DFT results

Crystal & Symmetry & Theory & Result \\
\hline
InTiVF$_6$ & C2/c & r2SCAN+U & elastic tensor component C$_{44}$ 9.4 GPa; elastic tensor component C$_{55}$ 9.6 GPa; elastic tensor component C$_{66}$ 8.0 GPa; elastic tensor component C$_{15}$ -2.8 GPa; elastic tensor component C$_{25}$ 3.5 GPa; elastic tensor component C$_{35}$ 0.2 GPa \\
Y$_4$AgTe$_3$ & Cmmm & r2SCAN+rVV10 & elastic tensor component C$_{44}$ 11.9 GPa; elastic tensor component C$_{55}$ 60.4 GPa; elastic tensor component C$_{66}$ 15.6 GPa \\
Ca$_2$Si$_5$N$_8$ & P2$_1$ & DFT (r2SCAN) & elastic tensor component C$_{44}$ 99.4 GPa; elastic tensor component C$_{55}$ 64.9 GPa; elastic tensor component C$_{66}$ 115 GPa; elastic tensor component C$_{15}$ -36.4 GPa; elastic tensor component C$_{25}$ 2.5 GPa; elastic tensor component C$_{35}$ -6.8 GPa \\
HfZrCu$_2$Ga$_2$ & P-6m2 & DFT (r2SCAN) & elastic tensor component C$_{11}$ 259 GPa; elastic tensor component C$_{12}$ 94.5 GPa; elastic tensor component C$_{13}$ 77.2 GPa; elastic tensor component C$_{33}$ 213 GPa; elastic tensor component C$_{44}$ 105 GPa \\
Y$_5$SiTe$_5$ & C2/m & r2SCAN+rVV10 & elastic tensor component C$_{44}$ 24.0 GPa; elastic tensor component C$_{55}$ 44.3 GPa; elastic tensor component C$_{66}$ 24.9 GPa; elastic tensor component C$_{15}$ -16.1 GPa; elastic tensor component C$_{25}$ 0.8 GPa; elastic tensor component C$_{35}$ 12.8 GPa \\
CuZnCoF$_6$ & C2/c & r2SCAN+U & elastic tensor component C$_{11}$ 156 GPa; elastic tensor component C$_{12}$ 84.3 GPa; elastic tensor component C$_{13}$ 73.1 GPa; elastic tensor component C$_{22}$ 131 GPa; elastic tensor component C$_{23}$ 68.7 GPa; elastic tensor component C$_{33}$ 100 GPa \\
Y3Mg3CuSi2 & P-62m & DFT (r2SCAN) & elastic tensor component C$_{11}$ 136 GPa; elastic tensor component C$_{12}$ 27.8 GPa; elastic tensor component C$_{13}$ 54.2 GPa; elastic tensor component C$_{33}$ 117 GPa; elastic tensor component C$_{44}$ 75.2 GPa \\
AlCrO$_3$ & R-3 & r2SCAN+U & elastic tensor component C$_{11}$ 427 GPa; elastic tensor component C$_{12}$ 151 GPa; elastic tensor component C$_{13}$ 154 GPa; elastic tensor component C$_{33}$ 428 GPa; elastic tensor component C$_{44}$ 154 GPa; elastic tensor component C$_{14}$ -1.7 GPa \\